Simulation summary

compound & space group & system & theory & remark & result \\
\hline
orthorhombic gallium aluminum arsenide (Ga3AlAs4) & No. 25 & -1% equibiaxial strain in (100) & PET-OMAD-S (machine-learned potential) & without LO-TO splitting & highest optical phonon frequency at Γ 360 cm⁻¹ \\
hexagonal lanthanum lead bromide (La5Pb3Br) & No. 193 & cell parameters taken from La5Pb3Cl & PET-OMat-S (machine-learned potential) & - & lowest zone-center optical phonon frequency (negative if imaginary) 34.11 cm⁻¹ \\
rhombohedral bismuth iron sulfide (BiFeS3) & No. 160 & at a pressure of 8 GPa & PBEsol & - & mean density of states in a window of roughly ±0.2 eV centred on EF 0.684 states/eV per atom; spin polarization near the Fermi level -19.86 %; largest atomic spin magnetic moment 1.229 Bohr magnetons \\
tetragonal intermetallic Bi4Sn & No. 139 & - & MACE-MPA-0 (machine-learned potential) & - & formation energy per atom 0.1 eV per atom \\
rhombohedral intermetallic HfCu & No. 166 & - & PET-OMAD-S (machine-learned potential) & - & G_VRH 29.54 GPa; Young's modulus (Voigt–Reuss–Hill average) 81.11 GPa; energy relative to the Cm phase 287.2 meV atom⁻¹; Hill-averaged Poisson ratio 0.373; longitudinal sound velocity vl (polycrystalline) 3.519 km/s; transverse acoustic velocity vT in polycrystalline form 1.584 km/s \\
trigonal Ge2S5Sc2 & No. 164 & - & PBE & - & calculated energy band gap 0.9 eV \\
orthorhombic BaFe2I2P2 & No. 71 & - & PBEsol & - & lattice constant a 5.091 Å; b-axis length 7.093 Å; c-axis lattice parameter 9.997 Å; density 5.196 g/cc; mean NN distance 2.386 Å; d_min(P–first shell) 2.091 Å \\
rhombohedral BrMn2P & No. 166 & - & SevenNet-0 (machine-learned potential) & not the ground state & lowest zone-center optical phonon frequency (negative if imaginary) 25.50 cm⁻¹ \\